Computed values

Compound; Symmetry; System; Method; Remark; Result; lab value
TiHf3N4; Imm2; -; DFT-LDA; -; theoretical energy band gap 0.00 eV; -
GeSi3C3Sn; P3m1; -; PET-OMAD-S (machine-learned potential); without LO-TO splitting; highest Γ-point phonon frequency 806 cm⁻¹; -
HfZrTi2O8; Cm; +2.25% shear strain between [010] and [100]; PET-MAD-S 1.6 (machine-learned potential); -; "ΔE vs. the undeformed cell 0.552 meV per atom; shear stress τ 0.710 GPa"; -
ScGa2P2As; P-6m2; -; DFT-LDA; -; density of states within about 0.2 eV of the Fermi energy 0.152 states/eV per atom; -
W3NbSe6Te2; Pm; +0.8% uniaxial strain parallel to [010]; PBE+D3(BJ); -; "longest Te–X distance (X = first-shell neighbor) 2.767 Å; mean transverse normal strain -0.136 %"; -
Sn6S; P-31c; (0001) biaxial strain, ε = -1%; rev-vdW-DF2; -; "density of states within about 0.4 eV of the Fermi energy 0.515 states/eV per atom; half-trace of the in-plane stress tensor (compression negative) -0.920 GPa"; -
KScAg4O4; I-4m2; at 5 GPa; r2SCAN meta-GGA; -; dilatation ΔV/V -6.351 %; -
8H-silicon carbide; -; +1.6% equibiaxial strain in (0001), other strain components zero; PBE+D3; -; theoretical minimum vertical band gap 2.844 eV; unstrained SiC (3C, F-43m): smallest direct gap 6.0 eV (298 K)
MnNi; P4/mmm; keeping the IrMn lattice; GGA-PBE; -; "density of states within about 0.2 eV of the Fermi energy 0.736 states/eV per atom; average electron speed at the Fermi level 4.100 10⁵ m/s; near-EF spin polarization -24.74 %; arithmetic mean of the Voigt and Reuss shear moduli 52.75 GPa; E_VRH 136.9 GPa; stiffness matrix element C11 235.2 GPa"; -
Fe2BiTiO6; R3; -1.6% uniaxial strain parallel to [0001]; GGA-PBEsol; -; mean transverse normal strain 0.457 %; -
NbVO4; Cmmm; -; GGA-PBEsol; -; "ρ 5.341 g/cm^3; average distance from each atom to its closest neighbor 1.972 Å; unit cell dimension a 6.567 Å; lattice parameter b 6.658 Å; cell parameter along the c axis 2.956 Å; min. NN distance for V 1.963 Å"; -
NbZrN2; P3m1; -; PET-MAD-S 1.6 (machine-learned potential); -; bulk elastic modulus 230 GPa; -
TiSnPb2O6; P4/mmm; -; GGA-PBE; -; reciprocal of the direction-averaged inverse hole effective mass 0.480 m₀; -
GeSnSSe3; -; free-standing 2D crystal, keeping the TiSnSSe3 lattice; r²SCAN+SOC; doubtful; electron affinity χ 5.74 eV; -
CsGaOSe; Pmm2; -; GGA-PBEsol; -; "density of states within about 0.2 eV of the Fermi energy 0.223 states/eV per atom; average electron speed at the Fermi level 3.422 10⁵ m/s"; -
Ni3LuSr2O7; Pmm2; -; PBE+U; -; "unit cell dimension a 3.884 Å; lattice parameter b 11.31 Å; cell parameter along the c axis 3.779 Å"; -
barium chloride; P-62m; -; GGA-PBEsol; -; static dielectric constant κ 11.0; BaCl2 (Pnma): static permittivity 11.4 (293 K, anhydrous)
TiWSi4; Amm2; -; PET-OMat-S (machine-learned potential); -; cell volume per atom 14.2 Å^3/atom; -
zincite (zinc oxide); -; -0.75% uniaxial strain parallel to [11-20]; PBE+D3; -; lowest optical phonon frequency at Γ (imaginary shown as negative) 110.6 cm⁻¹; -
tungsten dioxide; P6_3/mmc; -; optB88-vdW; -; theoretical energy band gap 0.99 eV; -
MoWSe6; P4mm; -; PET-OMAD-S (machine-learned potential); without LO-TO splitting; highest Γ-point phonon frequency 356 cm⁻¹; -
SnTiSrPbO6; P4/mmm; -; GGA-PBEsol; -; CBM effective mass 0.64 m₀; -
CuPtNiAl3; Amm2; -; PET-OMat-S (machine-learned potential); -; lowest optical phonon frequency at Γ (imaginary shown as negative) 76.35 cm⁻¹; -
Fe2LaSrO6; P4/mmm; under uniaxial strain of +2% in the [001] direction, other dimensions fixed; GGA-PBEsol; -; "density of states within about 0.2 eV of the Fermi energy 0.312 states/eV per atom; near-EF spin polarization -45.06 %; largest atomic spin magnetic moment 2.707 μ_B; ΔE vs. the undeformed cell 3.853 meV per atom; uniaxial stress (tension positive) 5.855 GPa"; -